- intermetallic TaW₃ (P4/mmm, #123), Zr incorporated on the Ta sublattice (ZrTa), sublattice concentration 1/8: N12 density of states within about 0.4 eV of the Fermi level 0.441 states/eV per atom
- Hf2Ti2BiSb (I4mm), Cd substituting for Sb, 1 in 5: HSE density of states within about 0.4 eV of the Fermi level 0.514 states/eV per atom
- intermetallic Mg₃TiNi₄ (P4/mmm, #123), Ag incorporated on the Ni sublattice (AgNi) (9-fold site), sublattice concentration 1/16: r2SCAN-L density of states within about 0.4 eV of the Fermi level 0.627 states/eV per atom
- Pd4Ag3Te (I4/mmm): r²SCAN density of states within about 0.4 eV of the Fermi level 0.418 states/eV per atom